DFT results

Ta₃NbAs₄O₄ (space group P1) was studied in DFT-PBEsol (remark: without LO-TO splitting), where its ω_max(Γ) equals 646 cm⁻¹.
Within DFT-HSE06, Ti₂Te (space group P6₃/mmc) (remark: without LO-TO splitting) is found to have an ω_max(Γ) of 337 cm⁻¹.
Ag₂HgSnS₂Se₂ (space group Fmm2) (+1.2% biaxial strain in the (001) plane) was studied in PET-OMAD-S (machine-learned potential) (remark: without LO-TO splitting), where its ω_max(Γ) equals 301 cm⁻¹.
Within DFT-PBEsol, La₅C (space group R3̄m) (remark: without LO-TO splitting) is found to have an ω_max(Γ) of 351 cm⁻¹.